r2SCAN predicts that Co3CrTi4 (P4/mmm, No. 123) has an ε″ (interband, 3 eV) of 27 and an ε″ (interband, 5 eV) of 8.7.
r2SCAN predicts that LaRhSi2 (Pnma) has an ε″ (interband, 0.5 eV) of 42, an ε″ (interband, 0.75 eV) of 38, an ε″ (interband, 1 eV) of 48, an ε″ (interband, 1.25 eV) of 34, an ε″ (interband, 1.5 eV) of 24 and an ε″ (interband, 2 eV) of 15.
r2SCAN gives V5Ga4 (I4/mmm) an ε″ (interband, 0.5 eV) of 30, an ε″ (interband, 0.75 eV) of 27, an ε″ (interband, 1 eV) of 29, an ε″ (interband, 1.25 eV) of 29, an ε″ (interband, 1.5 eV) of 29 and an ε″ (interband, 2 eV) of 28.
r2SCAN predicts that Mn2RhIr (I4/mmm) has an ε″ (interband, 3 eV) of 26 and an ε″ (interband, 5 eV) of 6.4.
r2SCAN predicts that Mg3Rh2Pt (Cmmm) has an ε″ (interband, 0.5 eV) of 62, an ε″ (interband, 0.75 eV) of 30, an ε″ (interband, 1 eV) of 21, an ε″ (interband, 1.25 eV) of 16, an ε″ (interband, 1.5 eV) of 16 and an ε″ (interband, 2 eV) of 16.
r2SCAN predicts that Mg4PdPt (C2/m, No. 12) has an ε″ (interband, 3 eV) of 8.6 and an ε″ (interband, 5 eV) of 3.8.
r2SCAN gives AuBaZn2 (R3m, No. 160) an ε″ (interband, 3 eV) of 5.1 and an ε″ (interband, 5 eV) of 4.2.
r2SCAN predicts that AuGaPd4 (Cmmm, No. 65) has an ε″ (interband, 0.5 eV) of 76, an ε″ (interband, 0.75 eV) of 64, an ε″ (interband, 1 eV) of 39, an ε″ (interband, 1.25 eV) of 30, an ε″ (interband, 1.5 eV) of 25 and an ε″ (interband, 2 eV) of 14.
r²SCAN+rVV10 gives BeI5Y4 (C2/m, No. 12) an ε″ (interband, 0.5 eV) of 11, an ε″ (interband, 0.75 eV) of 12, an ε″ (interband, 1 eV) of 5.5, an ε″ (interband, 1.25 eV) of 3.6, an ε″ (interband, 1.5 eV) of 2.8 and an ε″ (interband, 2 eV) of 4.7.
r2SCAN predicts that BaGa2IrRh (P4/nmm, No. 129) has an ε″ (interband, 0.5 eV) of 51, an ε″ (interband, 0.75 eV) of 28, an ε″ (interband, 1 eV) of 30, an ε″ (interband, 1.25 eV) of 28, an ε″ (interband, 1.5 eV) of 29 and an ε″ (interband, 2 eV) of 20.
r2SCAN gives BaInNi2 (P6_3/mmc, No. 194) an ε″ (interband, 3 eV) of 5.9 and an ε″ (interband, 5 eV) of 4.1.
r2SCAN gives Hf3Rh2Ti (P4mm, No. 99) an ε″ (interband, 3 eV) of 15 and an ε″ (interband, 5 eV) of 9.5.
r2SCAN predicts that BaCu2Pd3 (P6/mmm, No. 191) has an ε″ (interband, 3 eV) of 11 and an ε″ (interband, 5 eV) of 6.3.
r2SCAN gives Si2Ta2Y (I4/mmm, No. 139) an ε″ (interband, 3 eV) of 16 and an ε″ (interband, 5 eV) of 9.6.
r2SCAN gives In17Sr2 (R-3m, No. 166) an ε″ (interband, 0.5 eV) of 187, an ε″ (interband, 0.75 eV) of 124, an ε″ (interband, 1 eV) of 76, an ε″ (interband, 1.25 eV) of 51, an ε″ (interband, 1.5 eV) of 36 and an ε″ (interband, 2 eV) of 19.
r2SCAN predicts that CuLa2Zn3 (Pmm2, No. 25) has an ε″ (interband, 3 eV) of 6.5 and an ε″ (interband, 5 eV) of 7.3.
r2SCAN gives MgPt3 (I4/mmm) an ε″ (interband, 0.5 eV) of 65, an ε″ (interband, 0.75 eV) of 81, an ε″ (interband, 1 eV) of 54, an ε″ (interband, 1.25 eV) of 46, an ε″ (interband, 1.5 eV) of 36 and an ε″ (interband, 2 eV) of 28.
r2SCAN predicts that In2Sc2Zn15 (R-3m, No. 166) has an ε″ (interband, 3 eV) of 24 and an ε″ (interband, 5 eV) of 4.0.
r2SCAN predicts that Ga9Pt2Tm3 (Immm, No. 71) has an ε″ (interband, 3 eV) of 18 and an ε″ (interband, 5 eV) of 9.1.
r2SCAN gives Ti4N3 (R-3m) an ε″ (interband, 0.5 eV) of 51, an ε″ (interband, 0.75 eV) of 68, an ε″ (interband, 1 eV) of 44, an ε″ (interband, 1.25 eV) of 36, an ε″ (interband, 1.5 eV) of 34 and an ε″ (interband, 2 eV) of 15.
r2SCAN predicts that Y3Ni4Zn4 (Immm) has an ε″ (interband, 3 eV) of 9.9 and an ε″ (interband, 5 eV) of 4.3.
r2SCAN gives Ca5Ge2Pt (I4/mcm, No. 140) an ε″ (interband, 0.5 eV) of 37, an ε″ (interband, 0.75 eV) of 30, an ε″ (interband, 1 eV) of 20, an ε″ (interband, 1.25 eV) of 14, an ε″ (interband, 1.5 eV) of 13 and an ε″ (interband, 2 eV) of 7.7.
r²SCAN+U predicts that MnO4Rh (I4_1md, No. 109) has an ε″ (interband, 0.5 eV) of 15, an ε″ (interband, 0.75 eV) of 13, an ε″ (interband, 1 eV) of 11, an ε″ (interband, 1.25 eV) of 7.5, an ε″ (interband, 1.5 eV) of 7.4 and an ε″ (interband, 2 eV) of 8.0.
r2SCAN predicts that InLa5Ru (P4/mmm, No. 123) has an ε″ (interband, 3 eV) of 14 and an ε″ (interband, 5 eV) of 5.5.
r2SCAN gives Dy3Zn11 (Immm, No. 71) an ε″ (interband, 0.5 eV) of 78, an ε″ (interband, 0.75 eV) of 44, an ε″ (interband, 1 eV) of 32, an ε″ (interband, 1.25 eV) of 35, an ε″ (interband, 1.5 eV) of 32 and an ε″ (interband, 2 eV) of 19.
r2SCAN predicts that Mg2RhIn2 (I41/amd) has an ε″ (interband, 3 eV) of 10 and an ε″ (interband, 5 eV) of 4.6.
r2SCAN gives AlCuVZn (P4mm, No. 99) an ε″ (interband, 0.5 eV) of 26, an ε″ (interband, 0.75 eV) of 22, an ε″ (interband, 1 eV) of 32, an ε″ (interband, 1.25 eV) of 37, an ε″ (interband, 1.5 eV) of 38 and an ε″ (interband, 2 eV) of 27.
r2SCAN predicts that LuNiSi3 (Cmmm, No. 65) has an ε″ (interband, 0.5 eV) of 34, an ε″ (interband, 0.75 eV) of 24, an ε″ (interband, 1 eV) of 16, an ε″ (interband, 1.25 eV) of 19, an ε″ (interband, 1.5 eV) of 18 and an ε″ (interband, 2 eV) of 20.
r2SCAN gives InN2SnTi4 (P-6m2, No. 187) an ε″ (interband, 0.5 eV) of 76, an ε″ (interband, 0.75 eV) of 42, an ε″ (interband, 1 eV) of 30, an ε″ (interband, 1.25 eV) of 22, an ε″ (interband, 1.5 eV) of 19 and an ε″ (interband, 2 eV) of 23.
r2SCAN gives AgPd2Se3 (P-3m1) an ε″ (interband, 3 eV) of 13 and an ε″ (interband, 5 eV) of 4.3.
r2SCAN gives NiSrZn2 (R-3m, No. 166) an ε″ (interband, 3 eV) of 5.4 and an ε″ (interband, 5 eV) of 5.2.
r2SCAN gives CuAu2 (I4/mmm) an ε″ (interband, 3 eV) of 7.6 and an ε″ (interband, 5 eV) of 4.9.